Simulation summary

| Formula | Space group | Case | Theory | Remark | Result |
|---|---|---|---|---|---|
| RbLi2InBr5Cl | P1, no. 1 | at p = 1 GPa | r2SCAN+rVV10 | - | cell volume per atom 29.3 Å^3/atom |
| GaBNAs | P-6m2 | -3% biaxial strain in the (0001) plane | LC-ωPBE | - | computed smallest direct gap 4.218 eV |
| BaSn3Pd | I4mm | - | PBEsol | - | formation energy per atom -0.71 eV/atom |
| ScSb3Se2Te4 | R3m, no. 160 | - | rVV10 | doubtful: the gap is so narrow that the bands may be inverted | orientationally averaged effective hole mass (harmonic average) 0.229 mₑ |
| LiRuF6 | P312 | +3% biaxial strain in the (11-20) plane, other dimensions held | PBEsol | - | net spin moment 0.38 μ_B/atom |
| Al4C2SSe | I-4, no. 82 | shear strain of +1.8% between the [100] and [001] directions | r2SCAN | - | static relative permittivity 10.3 |
| Bi4As2Se3 | P-3m1, no. 164 | -2% axial strain in the [1-100] direction | r2SCAN+D3(BJ) | - | energy relative to the unstrained structure 2.846 meV/atom; applied uniaxial stress (σ > 0 for tension) -1.617 GPa |
| ZrPtNi4 | F-43m | at 2.5 GPa | N12 | - | computed electronic band gap 0.00 eV |